Calculated properties

Crystal; System; Method; Result
first intermediate (INT1) of the NH₂O⁻-induced Si-Si bond cleavage in SiH₂F-SiH₃ (silicon cluster model) in water; "3 further explicit waters, etchant at 1 mol/L, associative path; at this point: adduct"; B3LYP-D4/C-PCM; "Si–Si_LG distance (LG: leaving group) 2.357 angstrom; silicon–oxygen distance in the new bond 1.860 angstrom; angle between the newly formed bond and the leaving-group bond 91 °"
first intermediate in the aqueous cleavage of the Si-Si bond of SiF2-Si on an edge of a ten-atom cage cut from silicon and capped with H, as on a (100) face (a cluster model of silicon) by F⁻ with NH4⁺; "3 further explicit waters, etchant at 1 mol/L, its parts already together, associative path; at this point: adduct"; B3LYP-D4/C-PCM; Si–Si_LG distance (LG: leaving group) 2.359 angstrom
fifth transition state in the aqueous cleavage of the Si-Si bond of SiH(NH2)2-SiH3 (a cluster model of silicon-rich nitride) by HF; "3 further explicit waters, etchant at 1 mol/L, associative path; at this point: H transfer"; B3LYP-D4/C-PCM; "Si–Si_LG distance (LG: leaving group) 4.286 angstrom; magnitude of the unstable-mode frequency 1022 cm-1"
the first transition state in the aqueous oxidation of the Si-Si bond of SiH2-SiH2 in the ring SiH2(SiH2)4 (a cluster model of amorphous silicon) by H2O2; "3 further explicit waters, etchant at 1 mol/L, multistep oxidation; at this point: Si-O forms and 2 H transfers"; B3LYP-D4/C-PCM; "Si–Si_LG distance (LG: leaving group) 2.363 angstrom; magnitude of the unstable-mode frequency 297 cm-1; bond-forming Si–O distance 2.120 angstrom; angle between the incoming and leaving groups at the reaction center 84 °"
first TS of aqueous H₂SO₅-mediated Si-Si bond oxidation in the silicon model cluster SiH(SiH₃)(OH)-SiH₃; "3 further explicit waters, etchant at 1 mol/L, its parts already together, multistep oxidation; at this point: Si-O forms and H transfer"; B3LYP-D4/C-PCM; "Si–Si_LG distance (LG: leaving group) 2.347 angstrom; magnitude of the unstable-mode frequency 292 cm-1; bond-forming Si–O distance 2.134 angstrom; angle between the incoming and leaving groups at the reaction center 88 °"
the third transition state in the aqueous cleavage of the Si-Si bond of Si(SiH3)(OH)2-SiH3 (a cluster model of silicon) by OH⁻; "4 further explicit waters, etchant at 1 mol/L, associative path; at this point: H transfer"; B3LYP-D4/C-PCM; "Si–Si_LG distance (LG: leaving group) 4.173 angstrom; magnitude of the unstable-mode frequency 1111 cm-1"
the first transition state in the aqueous oxidation of the Si-Si bond of SiF3-Si(GeH3)3 (a cluster model of SiGe) by peracetic acid; "3 further explicit waters, etchant at 1 mol/L, multistep oxidation; at this point: Si-O forms and H transfer"; B3LYP-D4/C-PCM; "Si–Si_LG distance (LG: leaving group) 2.332 angstrom; magnitude of the unstable-mode frequency 320 cm-1; bond-forming Si–O distance 2.096 angstrom; angle between the incoming and leaving groups at the reaction center 90 °"
the first intermediate in the aqueous cleavage of the Si-Si bond of SiH2(OH)-SiH3 (a cluster model of silicon) by F⁻ with NH4⁺; "3 further explicit waters, etchant at 1 mol/L, its parts already together, associative path; at this point: adduct"; B3LYP-D4/C-PCM; "Si–Si_LG distance (LG: leaving group) 2.360 angstrom; silicon–fluorine distance in the new bond 1.857 angstrom; angle between the newly formed bond and the leaving-group bond 90 °"